Formula; Case; Theory; Remark; Result
the gas-phase ligand exchange SiBr4 + Zn(C2H5)2 → SiBr3CH2CH3 + Zn(C2H5)Br; -; PBE0-D3(BJ)//ωB97X-D3(BJ); not checked against measurements; ΔH‡(298 K) relative to separated reactants on the singlet surface 73.2 kJ mol⁻¹
gas-phase reaction BiH2(NEtMe) → BiH2(NHMe) + C2H4; -; PBE0-D3(BJ); not checked against measurements; "enthalpy of activation, ΔH‡, at T = 298 K for one step 236.0 kJ mol⁻¹; one-step entropy change on activation at 298 K and 1 bar 0 J/(mol K)"
the gas-phase ligand exchange AlF3 + SiCl4 → AlClF2 + SiCl3F; -; r²SCAN-D4//ωB97X-D3(BJ); not checked against measurements; ΔH‡(298 K) relative to separated reactants on the singlet surface -0.9 kJ mol⁻¹
the gas-phase reaction BiH2(OtBu) → BiH2(OH) + Me2C=CH2; -; PBE0-D3(BJ); not checked against measurements; "enthalpy of activation, ΔH‡, at T = 298 K for one step 224.4 kJ mol⁻¹; one-step entropy change on activation at 298 K and 1 bar 8 J/(mol K)"
gas-phase abstraction from TaF5 by SiCl3 to form TaF4 and SiCl3F; -; r²SCAN-D4//ωB97X-D3(BJ); "the same calculation in ωB97M-V missed its lab check on activation energies; a lower saddle may exist; strong spin-orbit coupling is left out"; enthalpy of the doublet transition state relative to the separated reactants at 298 K 7.4 kJ mol⁻¹
the gas-phase reaction TaBr5 + SiH4 → TaHBr4 + SiH3Br; -; CCSD(T)//PBE0-D3(BJ); not checked against measurements; single-step enthalpy barrier at 298 K from separated reactants 70.8 kJ mol⁻¹
gas-phase silylation Ni(CH2CHCH2)Cp + SiH4 → Ni(SiH3)Cp + CH3CHCH2; -; PBE0-D3(BJ)//ωB97X-D3(BJ); not checked against measurements; enthalpy of activation at 298 K (triplet pathway, from separated reactants) 92.5 kJ mol⁻¹
abstraction SiHF3(g) + H(g) → SiF3(g) + H2(g); -; PW6B95-D3(BJ)//ωB97X-D3(BJ); the same calculation in ωB97M-V missed its lab check on activation energies; enthalpy of the doublet transition state relative to the separated reactants at 298 K 19.5 kJ mol⁻¹
gas-phase reaction cod → cyclo[CH2CHCHCH2CHCHCHCH] + H2; cod: 1,5-cyclooctadiene; rev-vdW-DF2//PBE0-D3(BJ); the same calculation in ωB97M-V missed its lab check on main-group barriers; ΔH‡ at 298 K for one step 233.0 kJ mol⁻¹
the gas-phase reaction CH2NH → HCN + H2; -; CCSD(T)//PBE0-D3(BJ); the same calculation in ωB97M-V missed its lab check on main-group barriers; ΔH‡ at 298 K for one step 405.1 kJ mol⁻¹
the gas-phase reaction Ga(NEt2)3 → GaH(NEt2)2 + EtN=CHMe; -; PBE0-D3(BJ); not checked against measurements; "enthalpy of activation, ΔH‡, at T = 298 K for one step 160.0 kJ mol⁻¹; one-step entropy change on activation at 298 K and 1 bar -10 J/(mol K)"
gas-phase reaction Al(Me-amd)(CH3)2 → Al(CH3)3 + CH3NCNCH3; Me-amd: N,N'-dimethylacetamidinate; RPBE//PBE0-D3(BJ); "the same calculation in ωB97M-V missed its lab check on main-group barriers; a bond opens before this saddle, over an unknown barrier"; ΔH‡ at 298 K for one step 216.0 kJ mol⁻¹
reaction In(CH3)3(g) + SiHCl3(g) → In(SiCl3)(CH3)2(g) + CH4(g); -; PBE0-D3(BJ)//ωB97X-D3(BJ); not checked against measurements; ΔH‡(298 K) relative to separated reactants on the singlet surface 109.0 kJ mol⁻¹
the gas-phase reaction Zn(OtBu)2 + HF → ZnF(OtBu) + tBuOH; -; CCSD(T)//PBE0-D3(BJ); "not checked against measurements; the saddle lies below the separated products; the reactants first form a complex; the barrier from the reactants' complex may be much higher"; single-step enthalpy barrier at 298 K from separated reactants -50.7 kJ mol⁻¹
the gas-phase silylation BCl3 + SiHCl3 → BCl2SiCl3 + HCl; -; CCSD(T)//ωB97X-D3(BJ); not checked against measurements; ΔH‡(298 K) relative to separated reactants on the singlet surface 196.8 kJ mol⁻¹
reaction RhCl(CO)2(g) + Si2H6(g) → Rh(SiH3)(CO)2(g) + SiH3Cl(g); -; ωB97M-V//ωB97X-D3(BJ); "not checked against measurements; the saddle lies below the separated products"; ΔH‡(298 K) relative to separated reactants on the singlet surface -97.4 kJ mol⁻¹